## amorphous SiO₂ film surface with an areal OH density of 4.1/nm², reaction O-[C4H12NSi]* + HfCp2Cl2 → O-Hf(C5H5)2Cl* + [C4H12NSi]Cl (HfCp2Cl2 = dichlorobis(cyclopentadienyl)hafnium) at a full inhibitor layer of bis(dimethylamino)dimethylsilane (bound by SiMe2(NMe2)2 + H* → SiC4H12N* + C2H7N; 2.1 per nm²), in-plane cell area 1.45 nm²
r2SCAN+rVV10 results
remark: one patch of a glass that a learned potential made; the slab has a lower form
q_Bader of the reacting O atom at the transition state: -1.59 e
q_Bader of the reacting Si atom at the transition state: 2.96 e
q_Bader of the reacting Hf atom at the transition state: 2.26 e
q_Bader of the reacting Cl atom at the transition state: -0.73 e